Calculated properties

## CoGe (space group Pnma)
r²SCAN results
ρ: 8.37 g/cc
decomposition energy (negative if stable): -83 meV/atom
cohesive energy of the solid: 4.41 eV atom⁻¹
lab value: CoGe (Ni3Sn4 type, C2/m): density = 8.24 g/cm³ (pycnometric)

## AlTc2Mo2Ti2 (space group R-3m)
r²SCAN results
E_form: -0.37 eV atom⁻¹